{"formula": "tin(IV) oxide", "case": "(001) thin film, thickness of about 8 Å, with substitution of the outermost O by S", "xc": "HSE06+D3(BJ)", "computed energy band gap [eV]": 1.73}